Computed values

VS2, sheet, on the lattice of SnS2
functional: PBE
calculated E<sub>gap</sub>: 0.00 eV

trigonal TiMo<sub>3</sub>CN<sub>3</sub> [P3m1], ε<sub>biax</sub> = +1.6% in the (0001) plane
functional: vdW-DF-cx
atomic volume: 10.2 Å³ per atom

rhombohedral RuIrNi<sub>2</sub>Al<sub>4</sub> intermetallic [R-3m]
functional: SevenNet-0 (machine-learned potential)
lowest optical-branch frequency at the BZ center (negative for an imaginary mode): 84.05 cm^-1

orthorhombic Ga<sub>4</sub>As<sub>3</sub>Bi [Pmm2]
functional: PBEsol
atomic volume: 24.7 Å³ per atom

rhombohedral LiMnF<sub>3</sub> (lithium manganese fluoride) [R-3]
functional: r2SCAN
atomic volume: 10.9 Å³ per atom

monoclinic H<sub>3</sub>ScO<sub>3</sub> [P2<sub>1</sub>/c]
functional: PBE+D3(BJ)
atomic volume: 9.0 Å³ per atom

monoclinic Sn<sub>2</sub>S<sub>3</sub>Se [P2<sub>1</sub>/m], ε<sub>biax</sub> = -1.5% in the (001) plane
functional: LDA
calculated minimum direct energy gap: 0.645 eV

Mg2ZrSnO6 [I4/m]
functional: MACE-MPA-0+D3(BJ) (machine-learned potential)
formation energy: -2.45 eV per atom